Calculated properties

[r2SCAN meta-GGA] amorphous In-Ga-Zn oxide (In:Ga:Zn = 1:1:2), O atom (bonded to 2 Ga and 1 Zn; 3.46 Å from the defect) at an O vacancy (charge +2; the missing O was bonded to 2 Ga and 1 Zn; nearest metals Zn at 1.9 Å, Ga at 2.2 Å, Zn at 2.5 Å, Zn at 2.6 Å and Ga at 2.9 Å) (remark: such values missed their lab check; a learned potential made the glass; includes a lasting rearrangement of the glass): electric quadrupole coupling constant C_Q of the O-17 nucleus = 5.47 MHz, electric field gradient asymmetry parameter = 0.78
[one-shot HSE06 on r2SCAN+rVV10 orbitals and geometries] a free-standing (010) film of 6 cation layers cut from antipolar orthorhombic (Pbca) HfO2, indexed on a 10.0 × 5.2 × 5.0 Å cell, with 2 H2O taken up on each face per 50 Å² cell (remark: not checked against measurements): E_rel w.r.t. monoclinic P21/c bulk and H2O(g) at 0 K = 167.0 meV per cation, energy of the uncleaved crystal above the bulk monoclinic phase (space group P21/c) = 56.9 meV per cation
[r2SCAN meta-GGA] amorphous Ga2O3, Ga atom (neighbours O at 1.82, 1.85, 1.90, 1.92 and 2.25 Å; nearest metal Ga at 2.82 Å; 4.59 Å from the defect) at an O vacancy (charge +1; the missing O was bonded to 3 Ga; nearest metals Ga at 1.9 Å, Ga at 2.2 Å, Ga at 2.6 Å, Ga at 2.7 Å and Ga at 2.9 Å) (remark: not checked against measurements; a learned potential made the glass; this method's Ga and In couplings were 30 to 70% too small in two measured radicals; the isotropic part lacks core polarization; this form is never the stable one in HSE06): ⁶⁹Ga isotropic hyperfine coupling constant = 137 MHz, ⁶⁹Ga principal hyperfine coupling (smallest in magnitude) = 133 MHz, ⁶⁹Ga hyperfine coupling A_yy (intermediate-magnitude principal value) = 133 MHz, ⁶⁹Ga HFC tensor principal value of greatest magnitude = 146 MHz
[r2SCAN meta-GGA] In-Ga-Zn oxide (amorphous, 4:1:1 metal atomic ratio), O atom (bonded to 4 In; 3.24 Å from the defect) at an O vacancy holding two H (charge +2; as one H on metal and a hydroxyl; the missing O was bonded to 4 In; nearest metals In at 2.1 Å, In at 2.2 Å, In at 2.3 Å, In at 2.7 Å and In at 3.6 Å) (remark: such values missed their lab check; a learned potential made the glass; includes a lasting rearrangement of the glass): electric quadrupole coupling constant C_Q of the O-17 nucleus = 2.77 MHz, electric field gradient asymmetry parameter = 0.78